Computed values

compound  space group  functional  result
orthorhombic NiO6Sb2  Cmmm, no. 65  r²SCAN  density 6.525 g/cm3; average nearest-neighbour interatomic distance 1.960 Å; a 6.481 Å; b 6.669 Å; c 9.378 Å; average of the 6 shortest interatomic distances from the Sb site 2.000 Å
orthorhombic AgAl4CuPt2  Pmmm, no. 47  GGA-PBEsol  density 9.667 g/cm3; average nearest-neighbour interatomic distance 2.633 Å; a 3.118 Å; b 5.885 Å; c 6.268 Å; average of the 8 shortest interatomic distances from the Cu site 2.632 Å
cubic CrGa12  Im-3, no. 204  GGA-PBEsol  density 7.054 g/cm3; average nearest-neighbour interatomic distance 2.687 Å; a 7.479 Å; average of the 11 shortest interatomic distances from the Ga site 2.792 Å
trigonal HgSe4Te2Zn5  P31m, no. 157  HSE  density 5.848 g/cm3; average nearest-neighbour interatomic distance 2.516 Å; a 7.239 Å; c 6.874 Å; average of the 4 shortest interatomic distances from the Hg site 2.689 Å
cubic FeNb6Ru  Pm-3, no. 200  r²SCAN  density 8.958 g/cm3; average nearest-neighbour interatomic distance 2.611 Å; a 5.097 Å; average of the 12 shortest interatomic distances from the Ru site 2.853 Å
rhombohedral Ga2N4ScY  R3m, no. 160  r²SCAN  density 6.090 g/cm3; average nearest-neighbour interatomic distance 2.216 Å; a 3.185 Å; c 61.32 Å; average of the 6 shortest interatomic distances from the Ga site 2.187 Å
orthorhombic Ag2Ge3HgYb3  Ima2, no. 46  r²SCAN  density 10.08 g/cm3; average nearest-neighbour interatomic distance 2.818 Å; a 8.538 Å; b 12.46 Å; c 7.148 Å
monoclinic MgO16P4Pb2Zn  C2/m, no. 12  r²SCAN  density 5.123 g/cm3; average nearest-neighbour interatomic distance 1.613 Å; a 15.47 Å; b 5.342 Å; c 7.997 Å; conventional-cell β 119.8 degrees